Task: estimate the detailed balance with unit sticking on RPBE//rev-vdW-DF2 result for the CH3CN–NiSi(010) adsorption system (nickel/silicon surface termination, Miller indices in the b < a < c setting) (remark: the same calculation in rev-vdW-DF2 missed its lab check on binding energies).
Answer: log10(k_d/s⁻¹) for desorption at 200 °C 6.9, log10(k_d/s⁻¹) for desorption at 300 °C 8.6 and log10(k_d/s⁻¹) for desorption at 400 °C 9.8

Q: What does HISS give for the selenium–vacancy pair (Se(Si)–V(Si)) in diamond cubic Si (space group Fd-3m) (net spin 1 μB at charge +1 and 2 μB at charge 0) (remark: the spin is unsure)?
A: The mass-weighted atomic displacement between the relaxed +1 and 0 charge states is 3.72 amu^½ Å and the max. atomic displacement, +1/0 is 0.30 Å.

Task: estimate the harmonic transition-state theory on RPBE//rev-vdW-DF2 result for the elementary step RuO3(OH)* → RuO4* + H* on the Ru/Si-terminated (110) surface of RuSi in the CsCl structure type.
Answer: log₁₀ of the forward rate constant k_f (s⁻¹) at 200 °C -4.1, log₁₀ of the forward rate constant k_f (s⁻¹) at 300 °C -1.1, log₁₀ of the forward rate constant k_f (s⁻¹) at 400 °C 1.0 and 300 °C reverse rate constant per site at unit coverages, log10(k/s⁻¹) 2.7

Task: estimate the r²SCAN on HSE06 geometries result for As on Si's site next to Ge on Si's site in α-quartz SiO2 (space group P3221) (charge 0, spin 1/2, about C1 symmetry, nucleus: O with 1 Si at 1.63 Å and 1 As at 1.81 Å, 1.81 Å from the atom with the most spin) (remark: this charge is never the stable one; in a test radical the isotropic part was over 25% off the all-electron value).
Answer: ¹⁷O Fermi contact term -115 MHz and uniaxial hyperfine constant b of the oxygen-17 nucleus (A∥ = a + 2b) -43.6 MHz

Task: estimate the DFT-PBEsol result for rock-salt-structured MgO with Mg-site Be substitution (2 in 16 f.u.) (one quasi-random cell, (111) film at -2% biaxial strain, space group P1, pseudocubic axes a ≤ b ≤ c, single domain at 0 K and fixed strain) (remark: the same calculation in r2SCAN+rVV10 missed its lab check; r2SCAN+rVV10 misses the rise in permittivity seen in real (Be,Mg)O films).
Answer: ⟨ε_s⟩ 10.2, static dielectric constant perpendicular to the film 9.85, static dielectric constant along a 9.86, static dielectric constant along b 10.0 and c-axis static dielectric constant 10.7

Task: estimate the RPBE on r²SCAN geometries result for dissolved Cu in TaSi2 (space group P6222) (rich limits set by the pure elements or spontaneous vacancies, ignoring other compounds) (remark: not checked against measurements).
Answer: activation energy for interstitial diffusion at equilibrium under Ta-rich conditions, referenced to the most stable site 4.03 eV and activation energy for interstitial diffusion at equilibrium under Si-rich conditions, referenced to the most stable site 3.36 eV

Q: What does DFT-r2SCAN give for O_i in a-In-Ga-Zn-O (In:Ga:Zn = 2:1:1) (charge -2, as an oxide ion, with O bonded to Zn at 1.96 Å, Zn at 2.00 Å, Zn at 2.06 Å, In at 2.28 Å) (remark: a learned potential made the glass)?
A: The highest harmonic vibrational frequency of the defect atoms (host fixed) is 444 cm-1 and the QTAIM charge of that O atom is -1.28 e.

Q: What does transition-state theory on rev-vdW-DF2//r²SCAN+rVV10 give for the reaction C5H5* → C5H4* + H* (ligand's decomposition on a metal; following CpH → C5H5* + H) on clean iridium (111) surface (1.02 nm² cell)?
A: The decadic logarithm of the kinetic constant for passing over the barrier, k in s⁻¹, at 100 °C is -1.0, the decadic logarithm of the kinetic constant for passing over the barrier, k in s⁻¹, at 200 °C is 2.1, the decadic logarithm of the kinetic constant for passing over the barrier, k in s⁻¹, at 300 °C is 4.1 and the decadic logarithm of the kinetic constant for passing over the barrier, k in s⁻¹, at 400 °C is 5.5.

Task: estimate the DFT-PBEsol result for the band of the N-H stretch of weakly hydrogen-bonded NH bonded to two Si (one mode per cell) at the reacting site before the step N-H* + Hf(NMe2)4 → N-Hf(NMe2)3* + HNMe2 on (0001) surface of β-Si3N4 bearing 6.0 NH2 and 6.0 NH per square nanometer (1.5 nm² cell) (remark: not checked against measurements; rough, from few k-points).
Answer: IR band intensity per simulation cell (sum over both field directions parallel to the surface) 440 km/mol

Q: What does rev-vdW-DF2//r²SCAN+rVV10 give for the reaction O-H* + W(NtBu)2(NMe2)2 → O-W(NtBu)2(NMe2)* + HNMe2 (first ligand exchange) on OH-terminated α-Al2O3(0001) with a bridging-OH coverage of 15.3 per nm² (1.37 nm² cell) (remark: r2SCAN+rVV10 missed its lab check on barriers; a lower path may exist; includes a rearrangement after desorption)?
A: The overall activation energy, largest rise from any state to a later one, with desorption included is 0.75 eV.

Q: What does r²SCAN+rVV10 give for Re single atom on pristine 1H-phase WSe2 monolayer, free-standing (where it lands) (remark: this method missed its lab check)?
A: The vertical distance from the sheet midplane is 2.49 Å.

Task: estimate the ωB97M(2)//PBE0-D3(BJ) result for the gas-phase reaction SbCl3(C2H4) → SbCl3 + C2H4 (remark: not checked against measurements; a ligand is only loosely held).
Answer: BDE at 298 K 13.3 kJ/mol

Q: What does HSE06 on r²SCAN geometries give for a Ga atom (bonded to 4 O; 3.88 Å from the defect) at an O vacancy holding two H (charge 0; as two H on metals; the missing O was bonded to 3 In; nearest metals In at 2.1 Å, In at 2.1 Å, In at 2.1 Å, Ga at 3.2 Å and Zn at 3.7 Å) in amorphous In-Ga-Zn oxide (In:Ga:Zn = 1:2:1) (remark: such values missed their lab check; a learned potential made the glass)?
A: The ⁷¹Ga quadrupole coupling constant (C_Q) is 16.4 MHz.

Q: What does r²SCAN+rVV10 give for the reaction O-H* + Ru(EtCp)(NC4H4) → O-Ru(NC4H4)* + EtCpH (Ru(EtCp)(NC4H4) = (ethylcyclopentadienyl)(pyrrolyl)ruthenium) on Cu2O(100) with 5.6 bridging OH/nm² (model of native copper oxide) (1.43 nm² cell) (remark: this method missed its lab check on barriers; a lower path may exist)?
A: The surface reaction barrier starting from the adsorbed state is 2.08 eV and the ΔE‡ relative to the separated reactants is 0.91 eV.

Q: What does LAK on r²SCAN geometries give for an In atom (bonded to 4 O and 1 H; to 5 O without the defect; 2.29 Å from the defect) at an O vacancy holding one H (charge +1; as H on metal; the missing O was bonded to 3 In; nearest metals In at 2.0 Å, In at 2.2 Å, In at 2.3 Å, Ga at 3.2 Å and Zn at 3.6 Å) in low-density a-InGaZnO4 model with ρ = 4.75 g·cm⁻³ (remark: such values missed their lab check, which had only other elements; a learned potential made the glass)?
A: The ¹¹⁵In quadrupolar coupling constant C_Q is -388 MHz.

Q: What does DFT-PBEsol give for parkerite (Bi2Ni3S2) (r2SCAN structure, axes c < b < a)?
A: The ρλ product (constant mean free path, from the direction-averaged conductivity) is 20.9 ×10⁻¹⁶ Ω m².

Task: estimate the DFT-PBEsol result for adsorbed atomic F on the (111) surface of Cu (space group Fm-3m) (unreconstructed, with the B step (close-packed, with a triangular microfacet), on the vicinal (332) surface with terraces 11.7 Å wide, one F per 7.6 Å of step, with F at the step, in an hcp hollow, bonded to 1 Cu of the step's edge and 2 Cu of the terrace).
Answer: height h above the ideal (unrelaxed) step edge 1.40 Å, lateral offset from the unrelaxed step edge toward the lower terrace -1.35 Å and shortest F-Cu interatomic distance 2.03 Å

Q: What does HSE06 on r²SCAN geometries give for heavily doped InGaZnO4 (R3m) in which 3.1×10²¹ hafnium atoms per cm³ replace 25% of the gallium atoms (crystal with Ga and Zn in separate layers, periodic array of neutral dopants, at the undoped r2SCAN lattice, no spin-orbit coupling) (remark: not checked against measurements)?
A: The root-mean-square matrix element for electron scattering by dopants, multiplied by the cell volume, at wavevector transfer 1.12 Å⁻¹ and 2.69 eV from the band edge is 62 eV Å³.

Task: estimate the B2GP-PLYP-D3(BJ)//ωB97X-D3(BJ) result for gaseous PtI2⁺ (doublet, cation of: platinum diiodide) (remark: the ion may have a lower form).
Answer: ΔE_el(doublet → quartet) 0.64 eV

Q: What does r²SCAN+rVV10 on r²SCAN geometries give for an extra Mo atom in fluorosilicate glass (SiOF) with 7% F (charge 0, mean over cells) (remark: not checked against measurements; the glass is a bond-switching model; a saddle is unconfirmed)?
A: The diffusion barrier for 10 Å of travel starting at the global-minimum site is 2.34 eV.

Q: What does r²SCAN+rVV10 give for (0001)-oriented wurtzite Al0.67Sc0.33N between shorted (111)-oriented platinum electrodes (8 cation planes thick, ordered alloy with zigzag chains of the rarer cation, fcc Pt strained to fit the film, abrupt single-domain model, with Mg in place of all the outermost cations at its top interface, polarized away from the top interface, planes counted from the interface that the polarization points away from) (remark: not checked against measurements)?
A: The DOS at the Fermi level in cation layer 7 is 0.0091 per eV per cation and the DOS at the Fermi level in cation layer 8 is 0.018 per eV per cation.

Task: estimate the r²SCAN+rVV10 result for the reaction SiH3CH3(g) → SiH2CH3* + H* (dissociative adsorption) at the two atoms of one dimer (bare Si and bare Si) on clean Si0.25Ge0.75(001)-2×1, strained to the lattice of Si (−3.0%) (2.36 nm² cell) (remark: one random arrangement of the alloy).
Answer: ΔZPE‡ (transition state minus adsorbed state) -0.02 eV, zero-point energy correction to the transition-state energy relative to the separated reactants 0.00 eV, ZPE(adsorbed state before reaction) − ZPE(separated reactants) 0.02 eV and difference in zero-point energy between the product and the separated reactants (product minus reactants) 0.04 eV

Q: What does a collision-limit estimate on ωB97M-V//PBE0-D3(BJ) give for the gas-phase reaction SiH2(PH3) → SiH2 + PH3 (remark: not checked against measurements)?
A: The log₁₀ of the upper-bound high-pressure-limit rate coefficient in s⁻¹ at 200 °C is 6.4, the log₁₀ of the upper-bound high-pressure-limit rate coefficient in s⁻¹ at 300 °C is 8.2 and the log₁₀ of the upper-bound high-pressure-limit rate coefficient in s⁻¹ at 400 °C is 9.5.

Task: estimate the RPBE + dilute-defect thermodynamics result for an aluminum-on-zirconium antisite defect (Al(Zr)) in AlZr (space group Cmcm) (remark: not checked against measurements).
Answer: E_f,eff (low T, stoichiometric composition) 1.18 eV